First-principles data

[r2SCAN+rVV10] PtTiSe2Te2 [Cm], constrained to the ZrPtSe2Te2 lattice: density of states within about 0.2 eV of the Fermi level = 0.156 states/eV per atom
[optB86b-vdW] In3Pd4La2Si [P-4m2] (remark: doubtful): density of states within about 0.2 eV of the Fermi level = 0.605 states/eV per atom
[r²SCAN] CaAuHg3 [I4mm], on the lattice of CaAuZn3: density of states within about 0.2 eV of the Fermi level = 0.374 states/eV per atom
[AM05] Cd3GeO [Pm-3m]: density of states within about 0.2 eV of the Fermi level = 0.365 states/eV per atom
[TM] Ti2MnIr2PdAl2 [P-4m2], +2.4% biaxial strain in the (001) plane: density of states within about 0.2 eV of the Fermi level = 0.350 states/eV per atom
[r²SCAN] CoMn3Y2Si4 [P-4m2]: density of states within about 0.2 eV of the Fermi level = 0.371 states/eV per atom, spin polarisation near the Fermi level = -4.90 %, largest spin moment on one atom = 3.007 μB
[SCAN] CoTa2 [I4/mcm]: density of states within about 0.2 eV of the Fermi level = 0.869 states/eV per atom
[GGA-PBEsol] Co6WTa [Pmm2], (001) biaxial strain, ε∥ = +2%, ε⊥ = 0: density of states within about 0.2 eV of the Fermi level = 0.954 states/eV per atom, spin polarisation near the Fermi level = -9.14 %, largest spin moment on one atom = 0.713 μB, energy relative to the unstrained cell = 17.42 meV/atom, mean in-plane stress, positive in tension = 11.69 GPa
[r2SCAN+D3(BJ)] SeTe [C2/m]: density of states within about 0.2 eV of the Fermi level = 0.272 states/eV per atom, mean Fermi velocity = 8.051 10⁵ m/s
[r²SCAN] Hf4AgIn3 [I4/mmm], +1% biaxial strain in the (100) plane: density of states within about 0.2 eV of the Fermi level = 0.692 states/eV per atom, energy relative to the unstrained cell = 1.984 meV/atom, mean in-plane stress, positive in tension = 1.535 GPa
[LDA] TiSi [Pm-3m]: density of states within about 0.2 eV of the Fermi level = 1.530 states/eV per atom, mean Fermi velocity = 2.609 10⁵ m/s
[AM05] Ti6MoSb2 [P-62m]: density of states within about 0.2 eV of the Fermi level = 0.955 states/eV per atom